Compound, Space group, System, Method, Remark, Result
Cs3RbK2Sb2, P3m1, "Ba substituting for K (site 1 of 2), 1 in 8", r²SCAN+D4, "doubtful: the moment doesn't fit the electron count, so bands are partly filled on this k-mesh", net spin moment of the cell 0.750 μB; largest spin moment on one atom 0.130 μB
intermetallic ZrCoCu4, F-43m, "neutral Zr-on-Co antisite (Zr_Co), 24-site supercell", mTASK, doubtful, net spin moment of the cell 0.677 μB
YCuF6, R-3, "neutral F vacancy, 32-atom cell", r²SCAN+D3(BJ), -, net spin moment of the cell 7 μB; largest spin moment on one atom 1.262 μB
K2SrCr2O8 (potassium strontium chromium oxide), R-3m, "neutral vacancy on the Sr sublattice (V_Sr), 52-site supercell", DFT (PBEsol), -, net spin moment of the cell 1.999 μB; largest spin moment on one atom 0.118 μB
Eu3GaO6, Cmc21, "neutral Xe interstitial, 40-atom cell", DFT (PBEsol), -, net spin moment of the cell 72 μB; largest spin moment on one atom 6.089 μB
ordered Mg0.25Zn0.75S, P3m1, "Cl at the S position (Cl_S) (site 7 of 8), 1 of 24 replaced", DFT (r2SCAN), doubtful, net spin moment of the cell 0.365 μB; largest spin moment on one atom 0.011 μB
Li2AgBiCl6, R3, "neutral Cl vacancy (site 1 of 2), 30-atom cell", DFT (r2SCAN), -, net spin moment of the cell 1 μB; largest spin moment on one atom 0.360 μB
stannite Cu2CdGeSe4, I-42m, "Bi at the Cd position (Bi_Cd), 1 of 5 replaced", DFT-LDA, "doubtful: the moment doesn't fit the electron count, so bands are partly filled on this k-mesh", net spin moment of the cell 0.624 μB; largest spin moment on one atom 0.181 μB
BaSrBiAt, R3m, "K substituting for Sr, 1 in 7", optPBE-vdW, -, net spin moment of the cell 0.911 μB; largest spin moment on one atom 0.086 μB
PbB2Se4, I422, "P at the Se position (P_Se), 1 of 16 replaced", DFT-LDA, "doubtful: the moment doesn't fit the electron count, so bands are partly filled on this k-mesh", net spin moment of the cell 0.644 μB; largest spin moment on one atom 0.354 μB
Y3FeAl3Sn2, P-62m, "neutral Fe-on-Sn antisite, 27-atom cell", SOGGA, doubtful: the result may owe much to the strain of another method's geometry, net spin moment of the cell 3.938 μB; largest spin moment on one atom 1.801 μB
ilmenite CdSnO3, R-3, "Cu substituting for Sn, 1 in 8", PBEsol+SOC, -, "net spin moment of the cell 1 μB; largest spin moment on one atom 0.412 μB; largest orbital moment on one atom, in size 0.034 μB"